Relaxed structures from a DFT study of these cases:
- S on Si's site with added H near the interface of pseudomorphic Si0.75Ge0.25 on Si(001)
- S on Si's site near the interface of pseudomorphic Si0.75Ge0.25 on Si(001)

They can include metastable forms and reference structures, such as a clean host or a free molecule. Learned potentials proposed many of the starting structures, and made any amorphous part.

A periodic cell (Ge30SSi209, charge +1, net moment 1 μB), relaxed in r2SCAN:
240
Lattice="12.174 0 0 0 12.174 0 0 0 32.9198" pbc="T T T"
Si 7.909 0.596 0.688
Si 11.558 1.85 0.693
Si 3.033 3.029 0.711
Si 6.675 4.283 0.69
Ge 10.337 5.471 0.715
Si 1.823 6.681 0.708
Si 5.464 7.924 0.706
Ge 9.115 9.133 0.713
Ge 0.623 10.306 0.69
Si 4.263 11.563 0.715
Ge 0.004 0.021 2.086
Si 3.649 1.212 2.082
Ge 7.301 2.439 2.083
Si 10.957 3.627 2.106
Si 2.397 4.846 2.06
Si 6.097 6.105 2.054
Si 9.741 7.305 2.116
Si 1.22 8.476 2.105
Si 4.849 9.736 2.086
Si 8.465 10.975 2.086
Ge 4.239 5.492 3.435
Si 7.902 6.705 3.435
Si 1.851 0.605 3.468
Si 5.461 1.792 3.46
Si 9.152 3.02 3.479
Si 0.592 4.269 3.457
Si 11.569 7.891 3.472
Si 3.029 9.131 3.461
Si 6.662 10.35 3.459
Ge 10.298 11.565 3.494
Ge 8.52 4.872 4.849
Si 12.162 6.072 4.849
Si 3.598 7.314 4.835
Si 7.285 8.512 4.786
Si 10.961 9.706 4.824
Si 2.453 10.965 4.822
Si 6.078 12.171 4.84
Si 9.707 1.233 4.898
Ge 1.19 2.428 4.867
Ge 4.854 3.62 4.871
Si 7.874 0.626 6.231
Si 10.367 5.459 6.247
Si 1.805 6.678 6.214
Ge 5.467 7.879 6.196
Ge 9.122 9.077 6.197
Ge 0.605 10.363 6.218
Si 4.249 11.604 6.196
Si 11.516 1.821 6.276
Si 3.014 3.039 6.273
Si 6.694 4.243 6.254
Si 12.157 0.018 7.64
Si 3.634 1.212 7.608
Si 7.288 2.433 7.618
Si 10.933 3.65 7.644
Si 2.399 4.867 7.605
Si 6.064 6.045 7.61
Si 9.713 7.247 7.608
Si 1.189 8.491 7.574
Ge 4.872 9.775 7.596
Ge 8.523 10.957 7.625
Si 1.82 0.616 8.985
Si 5.46 1.827 8.963
Si 9.096 3.029 9.009
Si 0.594 4.26 8.998
Si 4.236 5.431 8.955
Si 7.89 6.645 8.955
Ge 11.537 7.915 8.997
Ge 2.988 9.145 8.983
Si 6.689 10.335 9.017
Si 10.36 11.572 9.024
Si 1.227 2.438 10.348
Si 4.806 3.619 10.34
Ge 6.108 0.018 10.378
Si 9.719 1.213 10.369
Si 8.466 4.868 10.362
Si 12.169 6.072 10.374
Ge 3.605 7.24 10.373
Ge 7.318 8.469 10.393
Si 10.94 9.76 10.409
Si 2.367 10.973 10.373
Ge 11.576 1.793 11.746
Si 3.022 3.014 11.747
Si 6.629 4.204 11.679
Ge 10.303 5.515 11.747
Si 5.433 7.862 11.74
Si 7.933 0.654 11.782
Si 1.776 6.668 11.784
Si 9.128 9.175 11.789
Si 0.597 10.338 11.768
Ge 4.225 11.538 11.756
S 5.966 6 13.035
Si 3.611 1.209 13.146
Si 7.305 2.482 13.148
Si 2.417 4.841 13.11
Si 9.72 7.36 13.146
Si 1.245 8.527 13.121
Ge 10.953 3.661 13.172
Ge 4.896 9.676 13.21
Si 8.526 10.997 13.157
Si 0.006 12.134 13.162
Si 1.825 0.569 14.519
Ge 5.468 1.817 14.524
Si 9.097 3.086 14.543
Si 0.641 4.255 14.529
Si 4.199 5.454 14.503
Ge 11.571 7.957 14.521
Si 10.355 11.564 14.522
Si 3.015 9.112 14.551
Si 6.747 10.364 14.559
Si 8.112 6.795 14.71
Ge 9.723 1.23 15.913
Ge 1.236 2.417 15.916
Si 4.908 3.687 15.899
Si 8.545 4.882 15.943
Ge 0.028 6.076 15.928
Si 3.693 7.309 15.886
Si 10.95 9.781 15.929
Si 2.437 10.947 15.907
Si 6.092 12.154 15.931
Si 7.335 8.574 15.957
Si 7.89 0.602 17.309
Si 11.566 1.835 17.317
Si 3.086 3.075 17.28
Si 6.712 4.285 17.286
Si 10.355 5.468 17.318
Si 1.887 6.692 17.29
Si 5.498 7.927 17.276
Si 9.155 9.159 17.315
Si 0.614 10.363 17.279
Si 4.258 11.561 17.274
Si 3.678 1.23 18.632
Si 7.307 2.447 18.648
Si 6.099 6.104 18.648
Si 1.243 8.531 18.632
Si 4.875 9.745 18.645
Si 0.01 0.005 18.656
Si 10.972 3.654 18.678
Si 2.461 4.874 18.661
Si 9.753 7.313 18.653
Si 8.533 10.974 18.678
Si 1.844 0.627 19.998
Si 5.489 1.834 20.012
Si 9.135 3.047 20.017
Si 0.63 4.268 20.02
Si 4.281 5.489 20.018
Si 7.926 6.707 20.012
Si 11.589 7.915 20
Si 3.054 9.141 20.01
Si 6.7 10.35 20.015
Si 10.363 11.578 20.026
Si 6.095 0.005 21.372
Si 9.749 1.226 21.382
Si 1.234 2.441 21.375
Si 4.881 3.658 21.375
Si 8.528 4.876 21.372
Si 0.015 6.095 21.372
Si 3.661 7.314 21.373
Si 7.311 8.527 21.376
Si 10.972 9.741 21.367
Si 2.448 10.972 21.364
Si 7.921 0.61 22.734
Si 11.577 1.836 22.734
Si 3.055 3.051 22.736
Si 6.706 4.265 22.735
Si 10.358 5.484 22.728
Si 1.837 6.704 22.734
Si 5.486 7.918 22.735
Si 9.143 9.133 22.729
Si 0.62 10.358 22.727
Si 4.269 11.574 22.732
Si 0.006 0.006 24.091
Si 3.659 1.223 24.094
Si 7.312 2.436 24.093
Si 10.965 3.66 24.093
Si 2.441 4.876 24.094
Si 6.093 6.09 24.094
Si 9.746 7.307 24.091
Si 1.225 8.531 24.09
Si 4.876 9.745 24.091
Si 8.53 10.958 24.093
Si 1.831 0.615 25.452
Si 5.485 1.828 25.453
Si 9.137 3.045 25.451
Si 0.615 4.269 25.454
Si 4.267 5.481 25.453
Si 7.92 6.697 25.451
Si 11.571 7.919 25.45
Si 3.049 9.137 25.451
Si 6.702 10.349 25.451
Si 10.354 11.57 25.453
Si 6.089 0 26.812
Si 9.743 1.221 26.815
Si 1.22 2.441 26.813
Si 4.872 3.653 26.811
Si 8.523 4.868 26.812
Si 0.002 6.093 26.814
Si 3.654 7.308 26.809
Si 7.309 8.522 26.811
Si 10.96 9.742 26.812
Si 2.438 10.962 26.811
Si 7.912 0.61 28.172
Si 11.569 1.831 28.175
Si 3.047 3.047 28.172
Si 6.695 4.259 28.173
Si 10.348 5.477 28.171
Si 1.83 6.701 28.171
Si 5.481 7.912 28.166
Si 9.132 9.134 28.172
Si 0.613 10.351 28.17
Si 4.261 11.568 28.173
Si 0.004 0.002 29.53
Si 3.652 1.221 29.535
Si 7.298 2.432 29.535
Si 10.955 3.654 29.539
Si 2.436 4.874 29.53
Si 6.078 6.084 29.53
Si 9.732 7.301 29.527
Si 1.22 8.525 29.532
Si 4.871 9.736 29.525
Si 8.52 10.96 29.534
Si 1.826 0.609 30.895
Si 5.473 1.827 30.903
Si 9.123 3.039 30.893
Si 0.614 4.264 30.893
Si 4.255 5.479 30.9
Si 7.901 6.696 30.885
Si 11.561 7.907 30.88
Si 3.052 9.125 30.89
Si 6.689 10.349 30.889
Si 10.35 11.572 30.887
Si 8.49 4.864 32.239
Si 0.013 6.094 32.247
Si 7.271 8.514 32.242
Si 10.948 9.733 32.222
Si 2.468 10.959 32.242
Si 9.738 1.216 32.26
Si 1.215 2.435 32.256
Si 4.852 3.651 32.265
Si 3.645 7.302 32.267
Si 6.081 12.169 32.26

A periodic cell (Ge30SSi209, charge +1, net moment 1 μB), relaxed in r2SCAN:
240
Lattice="12.174 0 0 0 12.174 0 0 0 32.9198" pbc="T T T"
Si 7.921 0.588 0.691
Si 11.568 1.844 0.694
Si 3.042 3.021 0.712
Si 6.684 4.275 0.692
Ge 10.347 5.464 0.717
Si 1.832 6.673 0.706
Si 5.474 7.914 0.705
Ge 9.126 9.124 0.713
Ge 0.633 10.299 0.69
Si 4.276 11.553 0.712
Ge 0.02 0.014 2.086
Si 3.668 1.201 2.077
Ge 7.315 2.431 2.085
Si 10.971 3.62 2.108
Si 2.41 4.839 2.06
Si 6.11 6.097 2.055
Si 9.755 7.299 2.119
Si 1.232 8.467 2.103
Si 4.862 9.726 2.085
Si 8.482 10.965 2.089
Ge 4.254 5.481 3.436
Si 7.917 6.695 3.436
Si 1.874 0.591 3.461
Si 5.476 1.781 3.461
Si 9.167 3.01 3.48
Si 0.608 4.262 3.458
Si 11.586 7.882 3.475
Si 3.044 9.115 3.458
Si 6.678 10.337 3.457
Ge 10.319 11.55 3.497
Si 3.617 7.302 4.837
Si 7.303 8.502 4.789
Si 10.986 9.694 4.835
Si 2.469 10.948 4.816
Si 6.094 12.156 4.837
Si 9.727 1.22 4.895
Ge 1.224 2.417 4.856
Ge 4.873 3.61 4.872
Ge 8.539 4.863 4.851
Si 0.01 6.065 4.854
Si 7.891 0.61 6.226
Si 10.389 5.448 6.247
Si 1.83 6.665 6.222
Ge 5.487 7.864 6.198
Ge 9.142 9.065 6.2
Ge 0.637 10.345 6.232
Si 4.263 11.582 6.187
Si 11.555 1.799 6.253
Si 3.037 3.029 6.279
Si 6.714 4.231 6.255
Si 0.007 0.009 7.64
Si 3.652 1.187 7.595
Si 7.311 2.417 7.611
Si 10.985 3.624 7.611
Si 2.433 4.861 7.619
Si 6.088 6.034 7.615
Si 9.732 7.236 7.613
Si 1.229 8.473 7.596
Ge 4.89 9.76 7.597
Ge 8.539 10.944 7.628
Si 5.474 1.806 8.945
Si 1.841 0.611 8.987
Si 9.157 2.998 8.959
Si 0.62 4.249 8.995
Si 4.272 5.421 8.977
Si 7.912 6.625 8.963
Ge 11.561 7.902 8.999
Ge 3.033 9.124 9.019
Si 6.702 10.319 9.019
Si 10.381 11.561 9.021
Si 4.852 3.592 10.33
Si 8.532 4.811 10.3
Ge 6.123 0.008 10.375
Si 9.741 1.201 10.363
Si 1.261 2.44 10.356
Si 0.023 6.061 10.377
Ge 3.669 7.219 10.432
Ge 7.33 8.454 10.401
Si 10.96 9.749 10.404
Si 2.381 10.97 10.379
Si 6.761 4.037 11.553
Ge 11.597 1.79 11.739
Ge 10.319 5.489 11.729
Si 7.96 0.61 11.778
Si 3.058 3.044 11.751
Si 1.793 6.675 11.794
Si 5.476 7.922 11.831
Si 9.145 9.159 11.778
Si 0.603 10.34 11.77
Ge 4.222 11.582 11.756
Si 7.343 2.432 13.12
Si 2.482 4.877 13.127
Si 9.664 7.32 13.116
Si 1.207 8.521 13.128
Si 3.615 1.242 13.152
Ge 10.987 3.66 13.171
Ge 4.857 9.742 13.224
Si 8.532 10.963 13.153
Si 0.01 12.136 13.162
S 6.047 6.207 13.31
Si 1.825 0.586 14.518
Ge 5.484 1.848 14.514
Si 9.108 3.085 14.523
Si 0.679 4.273 14.528
Ge 11.514 7.941 14.521
Si 10.35 11.566 14.517
Si 4.221 5.54 14.597
Si 7.902 6.779 14.596
Si 2.979 9.127 14.563
Si 6.728 10.393 14.559
Si 6.081 0.01 15.932
Ge 9.716 1.236 15.908
Ge 1.231 2.428 15.918
Si 4.9 3.701 15.911
Si 8.484 4.888 15.894
Ge 0.014 6.08 15.928
Si 3.635 7.355 15.949
Si 7.289 8.586 15.947
Si 10.934 9.785 15.927
Si 2.418 10.966 15.914
Si 7.881 0.615 17.308
Si 11.553 1.845 17.311
Si 3.075 3.084 17.285
Si 6.696 4.291 17.297
Si 10.31 5.49 17.28
Si 1.839 6.718 17.326
Si 5.472 7.946 17.3
Si 9.132 9.155 17.299
Si 0.595 10.372 17.282
Si 4.247 11.576 17.274
Si 3.664 1.24 18.637
Si 9.732 7.32 18.648
Si 12.166 0.016 18.655
Si 7.297 2.453 18.654
Si 10.933 3.671 18.651
Si 2.44 4.884 18.664
Si 6.082 6.114 18.656
Si 1.211 8.553 18.656
Si 4.858 9.768 18.659
Si 8.51 10.973 18.665
Si 1.827 0.634 19.998
Si 5.475 1.841 20.016
Si 9.12 3.055 20.019
Si 0.597 4.28 20.005
Si 4.262 5.496 20.022
Si 7.91 6.715 20.015
Si 11.56 7.926 20.01
Si 3.036 9.153 20.018
Si 6.687 10.362 20.021
Si 10.343 11.579 20.017
Si 6.085 0.016 21.378
Si 9.733 1.229 21.377
Si 1.209 2.451 21.365
Si 4.867 3.666 21.377
Si 8.515 4.884 21.374
Si 12.171 6.102 21.371
Si 3.648 7.323 21.376
Si 7.298 8.536 21.379
Si 10.95 9.751 21.373
Si 2.433 10.983 21.371
Si 7.911 0.618 22.738
Si 11.562 1.837 22.732
Si 3.035 3.058 22.729
Si 6.693 4.271 22.737
Si 10.346 5.489 22.731
Si 1.823 6.708 22.733
Si 5.474 7.924 22.737
Si 9.127 9.141 22.737
Si 0.606 10.363 22.729
Si 4.258 11.58 22.735
Si 12.17 0.011 24.093
Si 3.646 1.231 24.092
Si 7.303 2.443 24.096
Si 10.954 3.662 24.093
Si 2.431 4.881 24.093
Si 6.084 6.096 24.096
Si 9.737 7.312 24.093
Si 1.215 8.535 24.091
Si 4.867 9.751 24.093
Si 8.519 10.965 24.098
Si 1.823 0.617 25.452
Si 5.475 1.832 25.451
Si 9.13 3.048 25.453
Si 0.607 4.269 25.453
Si 4.258 5.483 25.452
Si 7.913 6.699 25.453
Si 11.564 7.92 25.452
Si 3.042 9.139 25.451
Si 6.693 10.353 25.455
Si 10.347 11.572 25.456
Si 6.083 0.005 26.813
Si 9.738 1.223 26.817
Si 1.216 2.442 26.814
Si 4.868 3.656 26.812
Si 8.519 4.87 26.814
Si 12.172 6.093 26.814
Si 3.65 7.31 26.809
Si 7.305 8.525 26.812
Si 10.956 9.744 26.814
Si 2.434 10.964 26.811
Si 7.909 0.609 28.173
Si 11.567 1.83 28.176
Si 3.046 3.045 28.173
Si 6.693 4.258 28.174
Si 10.346 5.475 28.172
Si 1.828 6.699 28.171
Si 5.479 7.91 28.167
Si 9.131 9.132 28.173
Si 0.611 10.35 28.171
Si 4.259 11.567 28.174
Si 0.006 0.001 29.531
Si 3.653 1.22 29.537
Si 7.3 2.431 29.537
Si 10.957 3.652 29.541
Si 2.437 4.872 29.531
Si 6.08 6.083 29.53
Si 9.735 7.3 29.528
Si 1.222 8.523 29.532
Si 4.873 9.734 29.525
Si 8.522 10.959 29.533
Si 1.83 0.605 30.896
Si 5.477 1.822 30.904
Si 9.127 3.035 30.895
Si 0.618 4.259 30.893
Si 4.259 5.474 30.9
Si 7.905 6.691 30.886
Si 11.566 7.902 30.88
Si 3.056 9.12 30.89
Si 6.695 10.344 30.889
Si 10.354 11.568 30.888
Si 8.498 4.86 32.241
Si 0.02 6.089 32.247
Si 7.279 8.509 32.243
Si 10.956 9.729 32.222
Si 2.476 10.954 32.241
Si 9.746 1.212 32.261
Si 1.223 2.431 32.257
Si 4.86 3.647 32.266
Si 3.652 7.298 32.267
Si 6.092 12.164 32.26

A periodic cell (Ge30SSi209, charge +2), relaxed in r2SCAN:
240
Lattice="12.174 0 0 0 12.174 0 0 0 32.9198" pbc="T T T"
Si 7.917 0.597 0.689
Si 11.565 1.853 0.694
Si 3.039 3.031 0.711
Si 6.682 4.285 0.69
Ge 10.345 5.473 0.716
Si 1.831 6.686 0.711
Si 5.471 7.926 0.706
Ge 9.123 9.134 0.714
Ge 0.63 10.309 0.691
Si 4.269 11.565 0.716
Ge 0.015 0.025 2.086
Si 3.659 1.215 2.082
Ge 7.311 2.442 2.082
Si 10.968 3.631 2.106
Si 2.407 4.849 2.061
Si 6.107 6.108 2.053
Si 9.753 7.309 2.117
Si 1.232 8.482 2.109
Si 4.859 9.739 2.086
Si 8.477 10.977 2.089
Ge 4.25 5.497 3.433
Si 7.913 6.709 3.433
Si 1.862 0.61 3.469
Si 5.471 1.796 3.459
Si 9.162 3.024 3.476
Si 0.603 4.274 3.458
Si 11.582 7.895 3.474
Si 3.043 9.139 3.466
Si 6.673 10.354 3.459
Ge 10.312 11.567 3.497
Si 6.09 0.003 4.839
Ge 8.534 4.876 4.847
Si 3.612 7.318 4.834
Si 7.3 8.517 4.785
Si 10.981 9.71 4.829
Si 2.47 10.977 4.828
Si 9.721 1.239 4.896
Ge 1.206 2.436 4.869
Ge 4.868 3.626 4.869
Si 0.005 6.077 4.852
Si 7.887 0.633 6.226
Si 10.382 5.463 6.244
Si 1.824 6.682 6.218
Ge 5.481 7.884 6.192
Ge 9.138 9.082 6.195
Ge 0.628 10.366 6.226
Si 4.266 11.621 6.204
Si 11.531 1.825 6.273
Si 3.032 3.047 6.276
Si 6.707 4.249 6.251
Si 0.002 0.026 7.639
Si 3.657 1.232 7.625
Si 7.304 2.441 7.615
Si 10.953 3.656 7.64
Si 2.422 4.873 7.612
Si 6.081 6.052 7.608
Si 9.732 7.253 7.605
Si 1.216 8.492 7.584
Ge 4.887 9.781 7.59
Ge 8.542 10.966 7.617
Si 7.906 6.651 8.949
Si 1.836 0.624 8.987
Si 5.49 1.853 8.983
Si 9.117 3.025 8.999
Si 0.614 4.262 8.996
Si 4.262 5.442 8.964
Ge 11.556 7.919 8.996
Ge 3.02 9.15 8.998
Si 6.702 10.353 9
Si 10.377 11.578 9.019
Si 8.507 4.875 10.348
Ge 6.119 0.023 10.377
Si 9.738 1.216 10.367
Si 1.249 2.446 10.351
Si 4.838 3.655 10.377
Si 0.027 6.077 10.367
Ge 3.642 7.237 10.401
Ge 7.344 8.491 10.372
Si 10.958 9.766 10.4
Si 2.374 10.978 10.374
Ge 11.596 1.792 11.743
Si 6.71 4.2 11.707
Ge 10.339 5.503 11.735
Ge 4.226 11.559 11.748
Si 7.948 0.646 11.774
Si 3.042 3.023 11.757
Si 1.794 6.675 11.791
Si 5.477 7.925 11.752
Si 9.14 9.189 11.775
Si 0.602 10.343 11.768
Si 2.453 4.856 13.116
Si 9.694 7.345 13.104
Si 1.213 8.52 13.123
Si 3.615 1.215 13.152
Si 7.331 2.458 13.163
Ge 10.984 3.659 13.172
S 6.094 6.062 13.159
Ge 4.87 9.706 13.219
Si 8.526 10.994 13.157
Si 0.01 12.134 13.163
Si 1.826 0.568 14.521
Ge 5.474 1.813 14.528
Si 9.127 3.068 14.541
Si 0.668 4.258 14.54
Ge 11.534 7.94 14.529
Si 10.355 11.56 14.52
Si 4.211 5.458 14.572
Si 7.96 6.723 14.568
Si 2.988 9.108 14.555
Si 6.734 10.373 14.552
Ge 9.724 1.215 15.921
Ge 1.233 2.41 15.922
Si 4.903 3.662 15.928
Si 8.502 4.86 15.912
Ge 0.018 6.07 15.931
Si 3.668 7.323 15.913
Si 7.284 8.541 15.911
Si 10.94 9.775 15.927
Si 2.426 10.945 15.911
Si 6.084 12.151 15.939
Si 7.883 0.594 17.31
Si 11.56 1.827 17.319
Si 3.07 3.063 17.297
Si 6.7 4.273 17.303
Si 10.325 5.477 17.294
Si 1.863 6.688 17.307
Si 5.481 7.918 17.291
Si 9.134 9.118 17.278
Si 0.603 10.356 17.281
Si 4.248 11.555 17.278
Si 3.667 1.218 18.642
Si 1.23 8.531 18.641
Si 7.301 2.432 18.657
Si 10.941 3.652 18.658
Si 2.447 4.868 18.669
Si 6.088 6.096 18.659
Si 9.738 7.304 18.652
Si 4.865 9.744 18.652
Si 8.509 10.941 18.652
Si -0.001 12.17 18.658
Si 1.831 0.617 20.004
Si 5.479 1.825 20.019
Si 9.124 3.039 20.021
Si 0.603 4.266 20.01
Si 4.267 5.482 20.026
Si 7.915 6.7 20.018
Si 11.575 7.909 20.002
Si 3.044 9.134 20.015
Si 6.69 10.341 20.018
Si 10.344 11.553 20.008
Si 9.735 1.207 21.372
Si 1.214 2.437 21.368
Si 4.871 3.651 21.38
Si 8.519 4.868 21.376
Si 0.002 6.089 21.373
Si 3.652 7.309 21.378
Si 7.303 8.521 21.381
Si 10.96 9.733 21.368
Si 2.44 10.965 21.37
Si 6.089 12.172 21.376
Si 7.914 0.603 22.736
Si 11.563 1.822 22.728
Si 3.039 3.046 22.732
Si 6.696 4.259 22.739
Si 10.348 5.478 22.732
Si 1.826 6.698 22.735
Si 5.478 7.913 22.739
Si 9.134 9.127 22.734
Si 0.611 10.351 22.728
Si 4.262 11.567 22.735
Si 0 0 24.092
Si 3.65 1.22 24.092
Si 7.306 2.431 24.095
Si 10.956 3.65 24.091
Si 2.433 4.871 24.094
Si 6.086 6.085 24.098
Si 9.74 7.302 24.095
Si 1.218 8.526 24.092
Si 4.87 9.741 24.095
Si 8.525 10.953 24.096
Si 1.825 0.611 25.452
Si 5.477 1.825 25.452
Si 9.132 3.041 25.453
Si 0.607 4.261 25.453
Si 4.26 5.477 25.454
Si 7.915 6.693 25.455
Si 11.566 7.914 25.453
Si 3.044 9.133 25.453
Si 6.697 10.346 25.454
Si 10.35 11.566 25.456
Si 9.741 1.218 26.817
Si 1.218 2.437 26.814
Si 4.87 3.65 26.812
Si 8.521 4.865 26.814
Si -0.001 6.087 26.814
Si 3.651 7.305 26.81
Si 7.307 8.52 26.813
Si 10.958 9.739 26.815
Si 2.435 10.959 26.812
Si 6.086 12.173 26.813
Si 7.91 0.608 28.173
Si 11.568 1.829 28.177
Si 3.046 3.044 28.173
Si 6.693 4.257 28.174
Si 10.346 5.474 28.173
Si 1.827 6.697 28.171
Si 5.479 7.909 28.168
Si 9.131 9.132 28.175
Si 0.611 10.349 28.172
Si 4.26 11.566 28.174
Si 0.006 0.001 29.532
Si 3.653 1.22 29.536
Si 7.3 2.431 29.536
Si 10.958 3.653 29.541
Si 2.438 4.872 29.531
Si 6.08 6.083 29.531
Si 9.735 7.3 29.529
Si 1.221 8.524 29.532
Si 4.873 9.735 29.526
Si 8.521 10.959 29.535
Si 1.829 0.609 30.896
Si 5.476 1.826 30.904
Si 9.126 3.039 30.895
Si 0.617 4.264 30.895
Si 4.257 5.479 30.9
Si 7.904 6.696 30.886
Si 11.564 7.907 30.881
Si 3.054 9.125 30.891
Si 6.692 10.349 30.89
Si 10.352 11.573 30.888
Si 8.497 4.866 32.24
Si 0.02 6.097 32.249
Si 7.277 8.515 32.244
Si 10.954 9.735 32.223
Si 2.474 10.96 32.242
Si 9.744 1.218 32.261
Si 1.221 2.437 32.256
Si 4.858 3.652 32.265
Si 3.651 7.304 32.267
Si 6.087 12.17 32.261
